First-principles data

We ran HSE06+D3(BJ) on an O dangling bond with three Hf back bonds close to the interface of amorphous HfO2 on monolayer WS2 (1.9 Å into the a-HfO2 from interface 1) (remark: one site in one model; shallow levels aren't counted) and found that its stable charge across the gap of monolayer WS2 is -1 e.